Calculations on the Ca_La defect (19-fold site) in La₂Ti₂SiO₉ [C2/m, monoclinic] (1 out of 4) with PBEsol+SOC yield a total spin moment ms of the cell of 0.998 Bohr magnetons, a maximum site-projected spin moment of 0.384 Bohr magnetons and a largest orbital moment magnitude on any atom of 0.001 Bohr magnetons.

Calculations on the Oᵢ⁰ defect in YPd₃Se₄ [Pm-3n, cubic] (32 atoms per supercell) with r2SCAN-L (remark: doubtful: the moment doesn't fit the electron count, so bands are partly filled on this k-mesh) yield a total spin moment ms of the cell of 0.589 Bohr magnetons and a maximum site-projected spin moment of 0.426 Bohr magnetons.